Crystal & Symmetry & Case & Method & Remark & Result \\
\hline
rutile germanium dioxide & No. 136 & missing O atom, net magnetization 1 μB (q = +1), 0 μB (q = 0) & DD-r2SCAN & one charge is never the lowest (negative U) & generalized coordinate change ΔQ, charge states +1/0 2.66 amu^½ Å; ΔR_max between charge states +1 and 0 0.19 Å \\
amorphous Ga-Zn mixed oxide with a molar Ga-to-Zn ratio of 1:2 & - & Ga atom (neighbours O at 1.87, 1.90, 2.04 and 2.04 Å; H at 1.66 Å; nearest metal Zn at 2.96 Å; 1.66 Å from the defect) at interstitial H (charge -1; as H on metal; nearest metals Ga at 1.7 Å, Zn at 1.7 Å, Ga at 2.6 Å, Zn at 2.9 Å and Zn at 3.3 Å) & r²SCAN & such values missed their lab check; a learned potential made the glass; usually not the lowest form at this charge & ⁷¹Ga quadrupolar coupling constant C_Q -7.1 MHz; quadrupole asymmetry parameter η 0.60 \\
bare AlN(10-10) & - & ordered monolayer of the carboxylic acid C7HF5O2 (R-COOH → RCOO* + H*, R = pentafluorophenyl, H* on a surface anion) & BEEF-vdW on rev-vdW-DF2 geometries & this kind of calculation missed its lab check & most stable coverage by energy per molecule (among 2.59, 3.24 and 4.32) 3.24 molecules/nm² \\
titanium carbide & No. 225 & dissolved Sc, chemical potentials bounded by the elemental phases or spontaneous vacancy formation, competing compounds not considered & RPBE on r2SCAN geometries & the same calculation in r2SCAN missed its lab check; this route is in doubt & equilibrium E_a for Ti-vacancy-assisted diffusion from the ground-state site, Ti-rich 9.65 eV; activation energy for Ti-vacancy-mediated diffusion at equilibrium under C-rich conditions, referenced to the most stable site 9.15 eV \\
HfZrO4 & Pc & W on Hf's site, polar orthorhombic phase, Hf and Zr in alternate (001) planes, charge +1, spin 1/2, about C1 symmetry, nucleus: Zr with 7 O at 2.02 to 2.27 Å, 3.42 Å from the atom with the most spin & r2SCAN on HSE06 geometries & hardly checked against measurements for such a metal; the isotropic part lacks core polarization; in a test radical the isotropic part was over 25% off the all-electron value & b(⁹¹Zr) (axial hf coupling, A∥ = a + 2b) -0.66 MHz \\
uncovered (111) face of iridium & - & band of the antisymmetric deformation of CH3 bonded to Si (mixed with the antisymmetric deformation of CH3 bonded to N; umbrella of CH3 bonded to N; 5 modes per cell) at the reacting site after the step SiMe3* → SiMe2* + Me* (earlier: SiMe3(NMe2) dissociates at its bond to NMe2), lateral cell size 1.0 nm² & r2SCAN+rVV10 & not checked against measurements; the product may have lower forms & IR intensity per cell with the field normal to the surface 1.4 km/mol \\
wurtzite GaN & P63mc & Ca on Ga's site next to Cd on Ga's site, charge -1, spin 1/2, about Cs symmetry, nucleus: Cd with 4 N at 2.15 to 2.18 Å, part of the defect, 2.18 Å from the atom with the most spin & PBEsol on HSE06 geometries & the isotropic part lacks core polarization & ¹¹¹Cd isotropic hyperfine coupling constant 142 MHz; anisotropic ¹¹¹Cd hyperfine coupling constant b (A∥ = a + 2b) -7.35 MHz \\
Mo((CH3)3CN)2(N(CH3)2)2* → Mo((CH3)3CN)2(CH3NCH2)(N(CH3)2)* + H* on Mo(110) with 5.7 CH3/nm² preadsorbed & - & simulation cell of 1.75 nm² in the surface plane & harmonic transition-state theory on r2SCAN+rVV10//rev-vdW-DF2 & the same calculation in rev-vdW-DF2 missed its lab check on clean surfaces' barriers; getting through the layer probably has a higher barrier; may be too fast, as any rise to the separated fragments isn't counted & log10 of the forward rate constant in s⁻¹ at 200 °C 0.7; log10 of the forward rate constant in s⁻¹ at 300 °C 1.6; log10 of the forward rate constant in s⁻¹ at 400 °C 2.2; log10(reaction probability per collision from the gas) at 300 °C, site blocking by the layer ignored -9.2 \\
interstitial H near the interface of SiO2 on relaxed Si0.25Ge0.75(001) & - & 1.2 Å into the amorphous SiO2 from interface 2, bonded to 1 Ge at charge +1, bonded to 1 Si at charge -1, Fermi level at the VBM of Si0.25Ge0.75, against H2 molecules & r²SCAN & one site in one model; not checked against measurements & defect formation energy E_f for q = +1 1.21 eV \\
diamond (carbon) & - & substitutional Be, charge -1, spin 1/2, about C3v symmetry, nucleus: C with 4 C at 1.50 to 1.55 Å, 1.5 Å from the atom with the most spin, mean of 3 alike & DD-PBE0 on HSE06 geometries & - & ¹³C isotropic hyperfine parameter a_iso -9.81 MHz; anisotropic ¹³C HFC A_aniso (A∥ = A_iso + 2A_aniso) 2.26 MHz; ∫(ρ↑ − ρ↓) dV over the atom's Voronoi cell 0.007 electrons \\
(001)-oriented polar orthorhombic Hf0.5Zr0.5O2 (space group Pca2_1) between short-circuited (110)-oriented tantalum electrodes & - & 8 cation planes thick, ordered alloy, bcc Ta strained to fit the film, abrupt single-domain model, polarization counted from cubic fluorite, polarized from bottom to top, with one O moved from the film's outermost layer into the electrode at the bottom interface, one per 79 Å², neutral cell, planes counted from the interface that the polarization points away from & r2SCAN+rVV10 & not checked against measurements & band shift due to the defect at cation plane 1, relative to E_F 0.14 eV; band shift due to the defect at cation plane 2, relative to E_F -0.16 eV; band shift due to the defect at cation plane 3, relative to E_F -0.14 eV; band shift due to the defect at cation plane 4, relative to E_F -0.09 eV; band shift due to the defect at cation plane 5, relative to E_F -0.07 eV; band shift due to the defect at cation plane 6, relative to E_F -0.05 eV \\
silicon-I & - & Ag–H complex (Ag(Si)–H(i)), charge 0, spin 1, about C3v symmetry, nucleus: Ag with 1 H at 1.96 Å and 3 Si at 2.43 to 2.44 Å, part of the defect, 2.43 Å from the atom with the most spin & PBEsol on HSE06 geometries & transition-metal guests' couplings missed their lab check; not fully relaxed; the orbital term is left out, and may be large & Fermi contact term a for ¹⁰⁷Ag 10.1 MHz; silver-107 anisotropic hyperfine interaction parameter b (with A∥ = a + 2b) 8.29 MHz \\
zinc-blende aluminum antimonide & - & Gd-on-Al substitution & r2SCAN+rVV10 with HSE06 band edges & spin-orbit coupling matters here, and is left out; a charge may not be stable; 4f levels left out & acceptor ionization energy (0/−1) 1.74 eV; (0/−1) charge transition level below the CBM 0.01 eV \\
sapphire (alumina) & - & Ge–Hf complex (Ge(Al)–Hf(Al)), charge +1, spin 1/2, about C3 symmetry, nucleus: Al with 6 O at 1.83 to 2.05 Å, 2.92 Å from the atom with the most spin, mean of 3 alike & PBEsol on HSE06 geometries & this charge is never the stable one; the isotropic part lacks core polarization & isotropic component of the aluminum-27 hyperfine interaction -4.05 MHz; ²⁷Al anisotropic hyperfine constant b (A∥ = a + 2b) 0.45 MHz \\
perovskite cell of 8 SrTiO3 units with co-substitution of 1 Sr by Ca and 1 Ti by Hf & - & one SQS supercell relaxed to zero stress, P1 symmetry, pseudocubic a ≤ b ≤ c & r2SCAN+rVV10 & not checked against measurements & unit cell parameter a 3.912 Å; cell length b 3.915 Å; c-axis lattice constant 3.917 Å; V per formula unit 60.00 Å³ \\
free-standing (211) slab of antipolar orthorhombic (Pbca) ZrO2 with 5 cation layers & - & hkl in the 10.1 × 5.3 × 5.1 Å cell setting, O → 2 F substitution at a coverage of 4 per 91 Å² on each surface & r2SCAN+rVV10 & not checked against measurements & surface stress along the 7.32 Å cell edge (tensile positive) 2.63 N/m; surface stress component perpendicular to the 7.32 Å axis (positive in tension) 1.41 N/m; unsigned shear surface stress along the cell's 7.32 Å side 0.86 N/m \\